DFT-HSE06 run on Si substituting for C close to the interface between SiO₂ and 4H-SiC(11-20), on the 4H-SiC side, 0.5 Å from interface 1, site with 4 Si nearest neighbors (remark: one site in one model) finished: total spin magnetisation in charge state 0 = 0.00 μB, d_min of the Si atom (bond to Si, q = 0) = 2.176 angstrom, net atomic charge on the Si atom from IAO population analysis, charge state 0 = -0.37 e
DD-PBE0 on HSE06 geometries run on alpha-Al₂O₃ in R-3c, nearest-neighbor La_{Al}–La_{Al} pair, charge +1, spin 1/2, about C1 symmetry, nucleus: Al with 6 O at 1.80 to 2.01 Å, 1.96 Å from the atom with the most spin (remark: the isotropic part lacks core polarization) finished: a_iso(²⁷Al) = -16.2 MHz, ²⁷Al dipolar hyperfine coupling b (A∥ = a_iso + 2b) = 0.47 MHz
DFT-r2SCAN run on amorphous In-Zn oxide (In:Zn = 1:3), O atom (bonded to 2 In and 2 Zn; 3.25 Å from the defect) at interstitial H (charge -1; as H on metal; nearest metals Zn at 1.6 Å, Zn at 1.7 Å, In at 3.0 Å, Zn at 3.0 Å and In at 3.1 Å) (remark: such values missed their lab check; a learned potential made the glass; the structure isn't a minimum in HSE06; usually not the lowest form at this charge) finished: ¹⁷O quadrupolar coupling constant C_Q = 3.92 MHz, η (EFG) = 0.21
DFT-HSE06 run on zinc-blende SiGe, Ag_{Si} defect, ordered alloy, q = -2, S = 1/2, approximately C1 symmetry finished: combined contribution of all silver atoms to the net spin magnetisation = 0.15 electrons, combined contribution of all germanium atoms to the net spin magnetisation = 0.58 electrons, combined contribution of all silicon atoms to the net spin magnetisation = 0.26 electrons
PBEsol on HSE06 geometries run on GaN, nearest-neighbor Mn_{Ga}–V_{Ga} pair, charge -2, spin 3/2, about Cs symmetry, nucleus: Ga with 4 N at 1.94 to 1.95 Å, 3.2 Å from the atom with the most spin, mean of 2 alike, the lower in isotropic coupling's size of 2 such (remark: may be spin-contaminated; the isotropic part lacks core polarization) finished: gallium-69 contact hyperfine constant = 16.0 MHz, dipolar hyperfine coupling T(⁶⁹Ga) (A∥ = A_iso + 2T) = 1.05 MHz
rev-vdW-DF2 run on the reaction Ir(EtCp)(chd)* → Ir(cyclo[C(CHCH3)CHCHCHCH])(chd)* + H* on Ir(211) precovered with 7.7 NH per nm², 1.82 nm² cell, chd: 1,3-cyclohexadiene (remark: this method missed its lab check on clean surfaces' barriers; an adsorbate's ring lies on the surface, and has nearly left its metal) finished: activation energy from the adsorbed reactant = 1.02 eV
DFT-r2SCAN run on MoSi₂ in P6₂22, decohesion between adjacent (0001) planes, C40, Mo–Si/Mo–Si cleavage, interplanar distance 2.19 Å at the cut (remark: treated as a metal, though r2SCAN gives it a small gap) finished: decohesion stress at 1.05 Å opening without atomic relaxation = 24.5 GPa, decohesion stress at 1.4 Å opening without atomic relaxation = 15.1 GPa, decohesion stress at 1.9 Å opening without atomic relaxation = 6.40 GPa, decohesion stress at 2.6 Å opening without atomic relaxation = 2.25 GPa, decohesion stress at 3.6 Å opening without atomic relaxation = 0.63 GPa
r²SCAN molecular dynamics run on pristine Mo(110), one impact of a neutral 50 eV Ar atom, at normal incidence, lateral offsets 0.87 Å from Mo at the top and 0.84 Å from Mo 2.1 Å down from the top, surface at 0 K, at F_max on the projectile (remark: one trajectory, not a mean) finished: F_net on the projectile = 83.0 eV/Å, distance r from the incident particle to the nearest Mo atom = 1.45 angstrom, projectile depth d below the host's uppermost atom (d < 0 above it) = -0.92 angstrom, projectile kinetic energy Ek = 18.44 eV